First-principles data

Task: estimate the PET-MAD-S 1.6 (machine-learned potential) result for GeSiN2O in Cm, No. 8 (+1% (001) biaxial strain).
Answer: strain-induced change in total energy 2.113 meV/atom and half-trace of the in-plane stress tensor (compression negative) 2.669 GPa

Q: What does SevenNet-l3i5 (machine-learned potential) give for ordered Cd0.5Zn0.5Se in R3m, No. 160 (+1% (0001) biaxial strain)?
A: The strain-induced change in total energy is 1.392 meV/atom and the half-trace of the in-plane stress tensor (compression negative) is 0.830 GPa.

Task: estimate the PET-MAD-S 1.6 (machine-learned potential) result for InAlP2 in P-4m2 (+3% biaxial strain in the (100) plane, other dimensions held).
Answer: strain-induced change in total energy 21.16 meV/atom and half-trace of the in-plane stress tensor (compression negative) 4.650 GPa

Q: What does GGA-PBEsol give for CaTlSbBr2Cl4 in C2 (+3% uniaxial strain along [001])?
A: The strain-induced change in total energy is 0.802 meV/atom and the uniaxial stress (+ tensile, − compressive) is 0.258 GPa.